{"formula": "InGaZnO4 (amorphous, low density, 4.75 g/cm³)", "case": "H atom (neighbours Zn at 1.82 Å (which has 3 O), In at 1.88 Å (5 O); nearest O at 2.66 and 2.69 Å) at an O vacancy holding two H (charge 0; as two H on metals; the missing O was bonded to 1 In and 3 Zn; nearest metals Zn at 1.9 Å, In at 2.0 Å, Zn at 2.1 Å, Zn at 2.9 Å and Zn at 3.1 Å)", "xc": "LAK on r²SCAN geometries", "remark": "such values missed their lab check, which had only other elements; a learned potential made the glass", "quadrupole coupling C_Q of ²H [MHz]": 0.059, "field-gradient asymmetry η": 0.19}